{"compound": "amorphous Si3N4 with 4.3 NH2 and 4.3 NH per 100 Å² of surface", "system": "reaction N-H* + HfCp(NMe2)3 → N-Hf(C5H5)(NMe2)2* + HNMe2 (HfCp(NMe2)3 = (cyclopentadienyl)tris(dimethylamido)hafnium) at a full inhibitor layer of benzenethiol (bound by PhSH + NH2* → C6H5S* + NH3; 3.4 per nm²), less one molecule per cell,, in-plane cell area 1.16 nm², pressure of the gas 10 Pa", "method": "transition-state theory on ωB97M-V//r2SCAN+rVV10", "remark": "not checked against measurements; its edge-sharing tetrahedra may be unusually reactive; one patch of a glass that a learned potential made; the slab has a lower form; with estimated vibrations", "activation energy of the reaction from the adsorbed state, from the local Arrhenius slope at 250 °C [eV]": 1.67, "log10 of the forward rate constant from the adsorbed state (s⁻¹) at 250 °C": -6.2, "log10(k_rev/s⁻¹) at 250 °C": 11.1, "log10 of the reaction probability at 250 °C": -16.9}
{"compound": "amorphous Al2O3 surface with an OH density of 7.2 nm⁻²", "system": "reaction [C8H17S]* + Mo(CO)6 → [C8H17S]Mo(CO)5* + CO at a full inhibitor layer of 1-octanethiol (bound by OctSH + OH* → C8H17S* + H2O; 4.5 per nm²), in-plane cell area 1.11 nm², pressure of the gas 10 Pa", "method": "transition-state theory on rev-vdW-DF2//r2SCAN+rVV10", "remark": "not checked against measurements; a higher saddle may lie on the way; an unconfirmed saddle; one patch of a glass that a learned potential made; the slab has a lower form; with estimated vibrations", "activation energy of the reaction from the adsorbed state, from the local Arrhenius slope at 250 °C [eV]": 2.74, "log10 of the forward rate constant from the adsorbed state (s⁻¹) at 250 °C": -14.1, "log10 of the reaction probability at 250 °C": -28.5}
{"compound": "amorphous TiO2 surface with an OH density of 4.1 nm⁻²", "system": "reaction Ru(chd)(CO)3 → Ru(chd)(CO)2* + CO (Ru(chd)(CO)3 = tricarbonyl(1,3-cyclohexadiene)ruthenium), in-plane cell area 1.46 nm², pressure of the gas 10 Pa", "method": "transition-state theory on optB88-vdW//r2SCAN+rVV10", "remark": "r2SCAN+rVV10 missed its lab check on sticking probabilities; a lower path may exist; one patch of a glass that a learned potential made", "activation energy of the reaction from the adsorbed state, from the local Arrhenius slope at 250 °C [eV]": 1.72, "log10 of the forward rate constant from the adsorbed state (s⁻¹) at 250 °C": -3.4, "log10(k_rev/s⁻¹) at 250 °C": 8.6, "log10 of the reaction probability at 250 °C": -11.8}
{"compound": "bare W(110)", "system": "reaction HfCl4 → HfCl3* + Cl* at a full inhibitor layer of HCOOH (bound by HCOOH → CHO2* + ½ H2; 7.4 per nm²), 1.48 nm² cell, gas at 10 Pa", "method": "transition-state theory on r2SCAN+rVV10", "remark": "not checked against measurements; the inhibitors move aside, over an unknown barrier; with estimated vibrations", "activation energy of the reaction from the adsorbed state, from the local Arrhenius slope at 250 °C [eV]": 1.23, "log10 of the pre-exponential factor for the reaction from the adsorbed state in s⁻¹ at 250 °C": 13.1, "log10 of the forward rate constant from the adsorbed state (s⁻¹) at 250 °C": 1.3, "log10(k_rev/s⁻¹) at 250 °C": 6.4, "log₁₀ of the forward reaction rate per surface site (s⁻¹) at 250 °C, back reaction ignored": 1.2}
{"compound": "bare TiN(100)", "system": "reaction Ru(tmm)(CO)3 → Ru(tmm)(CO)2* + CO* (Ru(tmm)(CO)3 = tricarbonyl(trimethylenemethane)ruthenium) at a full inhibitor layer of pivalic acid (bound by tBuCOOH → C5H9O2* + ½ H2; 3.9 per nm²), 1.78 nm² cell, gas at 10 Pa", "method": "transition-state theory on rev-vdW-DF2//r2SCAN+rVV10", "remark": "not checked against measurements; from a constrained structure, not a true saddle; its electronic state is in doubt; the reference layer relaxed to a lower form; with estimated vibrations", "activation energy of the reaction from the adsorbed state, from the local Arrhenius slope at 250 °C [eV]": 6.11, "log10 of the forward rate constant from the adsorbed state (s⁻¹) at 250 °C": -47.5}
{"compound": "bare Mo(110) slab", "system": "reaction Mo(CO)6 → Mo(CO)6* (between the inhibitors) at a full inhibitor layer of C6H6 (bound by C6H6 → C6H5* + ½ H2; 2.6 per nm²), in-plane cell area 1.54 nm², pressure of the gas 10 Pa", "method": "transition-state theory on rev-vdW-DF2//r2SCAN+rVV10", "remark": "not checked against measurements; from a constrained structure, not a true saddle; the inhibitors move aside, over an unknown barrier; the top may be a constrained point on the way into the layer; with estimated vibrations", "activation energy of the reaction from the adsorbed state, from the local Arrhenius slope at 250 °C [eV]": 0.78, "log10 of the forward rate constant from the adsorbed state (s⁻¹) at 250 °C": 3.3, "log10(k_rev/s⁻¹) at 250 °C": -13.0, "log10 of the reaction probability at 250 °C": -9.9}
{"compound": "amorphous SiO2 surface with an OH density of 4.1 nm⁻²", "system": "reaction C11H19O2* + H2 → Hthd + H* at a full inhibitor layer of 2,2,6,6-tetramethyl-3,5-heptanedione (enol) (bound by Hthd + OH* → C11H19O2* + H2O; 1.4 per nm²), in-plane cell area 1.45 nm², pressure of the gas 10 Pa", "method": "transition-state theory on HSE06-D3(BJ)//r2SCAN+rVV10", "remark": "r2SCAN+rVV10 missed its lab check on layers' densities and losses; one patch of a glass that a learned potential made; the reference surface relaxed to a lower form; the slab has a lower form", "activation energy of the reaction from the adsorbed state, from the local Arrhenius slope at 250 °C [eV]": 1.92, "log10 of the forward rate constant from the adsorbed state (s⁻¹) at 250 °C": -7.6, "log10(k_rev/s⁻¹) at 250 °C": -0.2, "Arrhenius desorption energy E_des of the gaseous product, T = 250 °C [eV]": 0.84, "base-10 logarithm of the product desorption rate constant in s⁻¹ at 250 °C": 9.8, "log10 of the reaction probability at 250 °C": -21.4}
{"compound": "AlN(0001) with 0.75 ML NH2 + 0.25 ML NH3 on the surface Al atoms", "system": "reaction Ru(C6H6)(chd) → Ru(C6H6)* + chd (Ru(C6H6)(chd) = (benzene)(1,3-cyclohexadiene)ruthenium), in-plane cell area 1.00 nm², pressure of the gas 10 Pa", "method": "transition-state theory on optB88-vdW//r2SCAN+rVV10", "remark": "r2SCAN+rVV10 missed its lab check on sticking probabilities; a lower path may exist; a spin crossing wasn't calculated; the path was followed in a higher electronic state; the polar slab has an unscreened field", "activation energy of the reaction from the adsorbed state, from the local Arrhenius slope at 250 °C [eV]": 2.59, "log10 of the forward rate constant from the adsorbed state (s⁻¹) at 250 °C": -10.4, "log10(k_rev/s⁻¹) at 250 °C": 8.2, "log10 of the reaction probability at 250 °C": -21.6}
{"compound": "amorphous Ta2O5 surface with an OH density of 4.7 nm⁻²", "system": "reaction O-H* + MoO2Cl2 → O-MoO2Cl* + HCl at a full inhibitor layer of trimethoxy(propyl)silane (bound by Si(nPr)(OMe)3 + H* → SiC5H13O2* + CH4O; 1.6 per nm²), in-plane cell area 1.27 nm², pressure of the gas 10 Pa", "method": "transition-state theory on rev-vdW-DF2//r2SCAN+rVV10", "remark": "not checked against measurements; one patch of a glass that a learned potential made; the slab has a lower form; with estimated vibrations", "activation energy of the reaction from the adsorbed state, from the local Arrhenius slope at 400 °C [eV]": 0.66, "log10 of the forward rate constant from the adsorbed state (s⁻¹) at 400 °C": 8.3, "log10(k_rev/s⁻¹) at 400 °C": 10.3, "log10 of the reaction probability at 400 °C": -3.8}
{"compound": "clean a-HfO2 surface", "system": "reaction MoCl5 → MoCl4* + Cl* at a full inhibitor layer of butanethiol (bound by BuSH → C4H9S* + H*; 0.8 per nm²), in-plane cell area 1.19 nm², pressure of the gas 10 Pa", "method": "transition-state theory on r2SCAN+rVV10", "remark": "not checked against measurements; from a constrained structure, not a true saddle; its electronic state is in doubt; one patch of a glass that a learned potential made; with estimated vibrations", "activation energy of the reaction from the adsorbed state, from the local Arrhenius slope at 400 °C [eV]": 0.63, "log10 of the pre-exponential factor for the reaction from the adsorbed state in s⁻¹ at 400 °C": 13.2, "log10 of the forward rate constant from the adsorbed state (s⁻¹) at 400 °C": 8.5, "log10(k_rev/s⁻¹) at 400 °C": 6.1, "log₁₀ of the forward reaction rate per surface site (s⁻¹) at 400 °C, back reaction ignored": 4.1}
{"compound": "bare Cu(111) slab", "system": "reaction CHO2* + H2O → HCOOH + OH* at a full inhibitor layer of HCOOH (bound by HCOOH → CHO2* + ½ H2; 6.7 per nm²), in-plane cell area 1.48 nm², pressure of the gas 10 Pa", "method": "transition-state theory on optB88-vdW//r2SCAN+rVV10", "remark": "r2SCAN+rVV10 missed its lab check on layers' densities and losses; includes a rearrangement of the surface", "activation energy of the reaction from the adsorbed state, from the local Arrhenius slope at 250 °C [eV]": 0.30, "log10 of the forward rate constant from the adsorbed state (s⁻¹) at 250 °C": 10.4}
{"compound": "bare Pt(111)", "system": "reaction Hf(NMe2)4 → C8H23HfN4* + H* (by C-H scission; Hf(NMe2)4 = tetrakis(dimethylamido)hafnium) at a full inhibitor layer of trimethoxy(propyl)silane (bound by Si(nPr)(OMe)3 → SiC6H15O3* + ½ H2; 1.8 per nm²), less one molecule per cell,, 1.67 nm² cell, gas at 10 Pa", "method": "transition-state theory on rev-vdW-DF2//r2SCAN+rVV10", "remark": "not checked against measurements; with estimated vibrations", "activation energy of the reaction from the adsorbed state, from the local Arrhenius slope at 250 °C [eV]": 0.83, "log10 of the forward rate constant from the adsorbed state (s⁻¹) at 250 °C": 5.1, "log10(k_rev/s⁻¹) at 250 °C": 4.5, "log10 of the reaction probability at 250 °C": 0.0}
{"compound": "Si0.5Ge0.5(100)-2×1 surface with one chlorine atom bonded to each end of every dimer", "system": "reaction Cl* + SiH2Cl2 → H* + SiHCl3, in-plane cell area 1.22 nm², pressure of the gas 10 Pa", "method": "transition-state theory on r2SCAN+rVV10", "remark": "this method missed its lab check on sticking probabilities; one random arrangement of the alloy", "activation energy of the reaction from the adsorbed state, from the local Arrhenius slope at 250 °C [eV]": 1.34, "log10 of the pre-exponential factor for the reaction from the adsorbed state in s⁻¹ at 250 °C": 11.4, "log10 of the forward rate constant from the adsorbed state (s⁻¹) at 250 °C": -1.5, "log10(k_rev/s⁻¹) at 250 °C": -4.5, "log10 of the reaction probability at 250 °C": -15.7}
{"compound": "bare Co(0001) slab", "system": "reaction [C5H7O2]* + HfCl4 → Cl* + [C5H7O2]HfCl3* at a full inhibitor layer of acetylacetone (enol) (bound by Hacac → C5H7O2* + ½ H2; 2.7 per nm²), less one molecule per cell,, in-plane cell area 1.47 nm², pressure of the gas 10 Pa", "method": "transition-state theory on rev-vdW-DF2//r2SCAN+rVV10", "remark": "not checked against measurements; a higher saddle may lie on the way; from a constrained structure, not a true saddle; with estimated vibrations", "activation energy of the reaction from the adsorbed state, from the local Arrhenius slope at 250 °C [eV]": 0.08, "log10 of the forward rate constant from the adsorbed state (s⁻¹) at 250 °C": 12.3, "log₁₀ of the forward reaction rate per surface site (s⁻¹) at 250 °C, back reaction ignored": 4.1}
{"compound": "amorphous Si2N2O with 1.7 NH2, 3.4 OH and 3.4 NH per nm²", "system": "reaction Ru(tmm)(CO)3 → Ru(tmm)(CO)2* + CO (Ru(tmm)(CO)3 = tricarbonyl(trimethylenemethane)ruthenium), 1.18 nm² cell, gas at 10 Pa", "method": "transition-state theory on HSE06-D3(BJ)//r2SCAN+rVV10", "remark": "r2SCAN+rVV10 missed its lab check on sticking probabilities; its edge-sharing tetrahedra may be unusually reactive; one patch of a glass that a learned potential made; the slab has a lower form; with estimated vibrations", "activation energy of the reaction from the adsorbed state, from the local Arrhenius slope at 250 °C [eV]": 1.72, "log10 of the forward rate constant from the adsorbed state (s⁻¹) at 250 °C": -3.2, "log10(k_rev/s⁻¹) at 250 °C": 7.9, "log10 of the reaction probability at 250 °C": -13.9}
{"compound": "bare Ru(0001) slab", "system": "reaction HfCl4 → HfCl3* + Cl* at a full inhibitor layer of pyridine (bound by pyridine → pyridine*; 2.5 per nm²), in-plane cell area 1.57 nm², pressure of the gas 10 Pa", "method": "transition-state theory on rev-vdW-DF2//r2SCAN+rVV10", "remark": "not checked against measurements; the inhibitors move aside, over an unknown barrier; with estimated vibrations", "activation energy of the reaction from the adsorbed state, from the local Arrhenius slope at 250 °C [eV]": 0.33, "log10 of the forward rate constant from the adsorbed state (s⁻¹) at 250 °C": 10.0, "log10(k_rev/s⁻¹) at 250 °C": 3.3, "log₁₀ of the forward reaction rate per surface site (s⁻¹) at 250 °C, back reaction ignored": 4.1}
{"compound": "GaN(0001), with OH on three in four of the top Ga atoms and H2O on the rest", "system": "reaction OH* + BuSH → SBu* + H2O (BuSH = butanethiol), 1.05 nm² cell, gas at 10 Pa", "method": "transition-state theory on HSE06-D3(BJ)//r2SCAN+rVV10", "remark": "r2SCAN+rVV10 missed its lab check on sticking probabilities; a lower path may exist; other bonds change too; the polar slab has an unscreened field; the slab has a lower form", "activation energy of the reaction from the adsorbed state, from the local Arrhenius slope at 250 °C [eV]": 1.04, "log10 of the forward rate constant from the adsorbed state (s⁻¹) at 250 °C": 0.5, "log10(k_rev/s⁻¹) at 250 °C": 1.1, "log10 of the reaction probability at 250 °C": -11.4}
{"compound": "wurtzite CoO(0001) with 5.7 bridging OH per nm² (a model of cobalt's native oxide)", "system": "reaction O-H* + HfCl4 → O-HfCl3* + HCl at a full inhibitor layer of acetic acid (bound by AcOH + OH* → C2H3O2* + H2O; 5.7 per nm²), less one molecule per cell,, 1.40 nm² cell, gas at 10 Pa", "method": "transition-state theory on HSE06-D3(BJ)//r2SCAN+rVV10", "remark": "not checked against measurements; from a constrained structure, not a true saddle; the products lie above the transition state; with estimated vibrations", "activation energy of the reaction from the adsorbed state, from the local Arrhenius slope at 250 °C [eV]": 0.94, "log10 of the forward rate constant from the adsorbed state (s⁻¹) at 250 °C": 4.0, "log10 of the reaction probability at 250 °C": 0.0}
{"compound": "hydroxylated m-ZrO2(-111) with 4.5 bridging OH/nm²", "system": "reaction O-H* + MoCl5 → O-MoCl4* + HCl at a full inhibitor layer of aniline (bound by aniline + OH* → C6H6N* + H2O; 2.3 per nm²), in-plane cell area 1.33 nm², pressure of the gas 10 Pa", "method": "transition-state theory on rev-vdW-DF2//r2SCAN+rVV10", "remark": "not checked against measurements; from a constrained structure, not a true saddle; with estimated vibrations", "activation energy of the reaction from the adsorbed state, from the local Arrhenius slope at 400 °C [eV]": 1.31, "log10 of the forward rate constant from the adsorbed state (s⁻¹) at 400 °C": 3.3, "log10(k_rev/s⁻¹) at 400 °C": 10.3, "log10 of the reaction probability at 400 °C": -3.3}